Simulation summary

Compound & Symmetry & System & Theory & Remark & Result \\
\hline
zircon-type hafnium silicate & - & nitrogen incorporated on the oxygen sublattice, charge 0, spin 1/2, about Cs symmetry, nucleus: O with 1 Si at 1.63 Å and 2 Hf at 2.11 to 2.26 Å, 3.04 Å from the atom with the most spin, mean of 2 alike & r2SCAN on HSE06 geometries & - & C$_Q$(¹⁷O) -2.56 MHz; Voronoi spin population of the atom 0.010 electrons \\
zinc oxide & - & phosphorus incorporated on the oxygen sublattice, charge 0, spin 1/2, about C1 symmetry, nucleus: O with 4 Zn at 1.96 to 1.99 Å, 3.29 Å from the atom with the most spin & r2SCAN on HSE06 geometries & - & C$_Q$(¹⁷O) -0.57 MHz; Voronoi spin population of the atom 0.034 electrons \\
sapphire (aluminum oxide) & - & iron incorporated on the aluminum sublattice, charge -1, spin 2, about C1 symmetry, nucleus: O with 3 Al at 1.80 to 1.92 Å and 1 Fe at 2.00 Å, 2.0 Å from the atom with the most spin & r2SCAN on HSE06 geometries & - & C$_Q$(¹⁷O) 1.83 MHz; Voronoi spin population of the atom 0.055 electrons \\
monoclinic HfO2 & P21/c & F on O's site next to F on O's site, charge -1, spin 1/2, on the O site with 3 Hf at a mean 2.08 Å and the O site with 3 Hf at a mean 2.08 Å, about C1 symmetry, nucleus: O with 3 Hf at 2.02 to 2.09 Å, 3.64 Å from the atom with the most spin & r2SCAN on HSE06 geometries & - & C$_Q$(¹⁷O) 0.78 MHz; Voronoi spin population of the atom 0.061 electrons \\
β-silicon nitride & - & oxygen in an interstitial position next to germanium incorporated on the silicon sublattice, charge -1, spin 1/2, about C1 symmetry, nucleus: O with 1 Si at 1.76 Å, part of the defect and with the most spin & r2SCAN on HSE06 geometries & this charge is never the stable one & C$_Q$(¹⁷O) -11.3 MHz; Voronoi spin population of the atom 0.722 electrons \\
β-gallium(III) oxide & - & nickel incorporated on the gallium sublattice, charge 0, spin 1/2, on the Ga site with 6 O at a mean 2.00 Å, about C1 symmetry, nucleus: O with 3 Ga at 1.88 to 2.12 Å and 1 Ni at 1.97 Å, 1.97 Å from the atom with the most spin & r2SCAN on HSE06 geometries & - & C$_Q$(¹⁷O) -3.03 MHz; Voronoi spin population of the atom -0.003 electrons \\
low quartz (silica) & - & oxygen vacancy next to germanium incorporated on the silicon sublattice, charge -1, spin 1/2, about C1 symmetry, nucleus: O with 2 Si at 1.60 to 1.65 Å, 3.67 Å from the atom with the most spin & r2SCAN on HSE06 geometries & a lower, rearranged state exists & C$_Q$(¹⁷O) -4.97 MHz; Voronoi spin population of the atom 0.024 electrons \\
IGZO & No. 10 & gallium vacancy next to hafnium incorporated on the indium sublattice, Ga and Zn ordered in rows, charge -1, spin 1/2, on the In site with 6 O at a mean 2.19 Å, about C1 symmetry, nucleus: O with 2 Zn at 1.96 Å and 1 Ga at 2.17 Å, with the most spin & r2SCAN on HSE06 geometries & - & C$_Q$(¹⁷O) -12.2 MHz; Voronoi spin population of the atom 0.779 electrons \\
hexagonal La2O3 & P-3m1 & vacancy of La, charge 0, spin 1/2, about C1 symmetry, nucleus: O with 4 La at 2.37 to 2.49 Å, 3.76 Å from the atom with the most spin & r2SCAN on HSE06 geometries & a lower, rearranged state exists; the state is in doubt & C$_Q$(¹⁷O) -0.90 MHz; Voronoi spin population of the atom 0.020 electrons \\
rutile TiO2 & P42/mnm & F on O's site, charge 0, spin 1/2, about Cs symmetry, nucleus: O with 3 Ti at 1.88 to 2.02 Å, 2.02 Å from the atom with the most spin & HSE06 & the sign means little, as η is near 1 & C$_Q$(¹⁷O) 1.33 MHz; EFG asymmetry parameter η 0.91 \\
bixbyite indium(III) oxide & No. 206 & oxygen self-interstitial next to silicon incorporated on the indium sublattice, charge +2, spin 1/2, on the In site with 6 O at a mean 2.19 Å, about C1 symmetry, nucleus: O with 1 O at 1.32 Å and 1 Si at 1.87 Å, part of the defect and with the most spin & r2SCAN on HSE06 geometries & the sign means little, as η is near 1 & C$_Q$(¹⁷O) -14.1 MHz \\
α-quartz germania & - & fluorine incorporated on the oxygen sublattice, charge 0, spin 1/2, about C1 symmetry, nucleus: O with 2 Ge at 1.74 to 1.78 Å, 1.78 Å from the atom with the most spin & r2SCAN on HSE06 geometries & this charge is never the stable one & C$_Q$(¹⁷O) -6.73 MHz; Voronoi spin population of the atom 0.114 electrons \\
monoclinic zirconium dioxide & No. 14 & nitrogen in an interstitial position, charge 0, spin 1/2, about C1 symmetry, nucleus: O with 3 Zr at 2.05 to 2.17 Å, 2.52 Å from the atom with the most spin & r2SCAN on HSE06 geometries & this charge is never the stable one & C$_Q$(¹⁷O) -0.72 MHz; Voronoi spin population of the atom 0.051 electrons \\
rutile tin dioxide & No. 136 & gallium incorporated on the tin sublattice, charge +1, spin 1, about C2v symmetry, nucleus: O with 2 Sn at 2.19 Å and 1 Ga at 2.21 Å, with the most spin, mean of 2 alike & r2SCAN on HSE06 geometries & - & C$_Q$(¹⁷O) -10.9 MHz; Voronoi spin population of the atom 0.787 electrons \\